[HSE06] oxygen-vacancy–hydrogen complex near the interface of an amorphous Al2O3 film on amorphous InGaZn4O7, within non-crystalline InGaZn4O7, 0.2 Å from interface no. 2 (remark: one site in one model; one charge is only metastable; the passivant doesn't stay bonded at the defect; includes a wider rearrangement of the stack; this method missed its lab check): thermodynamic charge-state transition energy (+3/+1) measured from the valence band top of amorphous InGaZn4O7 = 2.48 eV
[TASK] interstitial H near the interface of amorphous HfO2 on amorphous InGaZn4O7, 6.4 Å into the amorphous InGaZn4O7 from interface 2, bonded to 1 O at charge +1, bonded to 1 Ga at charge -1 (remark: one site in one model; one charge is only metastable; the same calculation in HSE06 missed its lab check): thermodynamic charge-state transition energy (+1/0) measured from the valence band top of amorphous InGaZn4O7 = 4.89 eV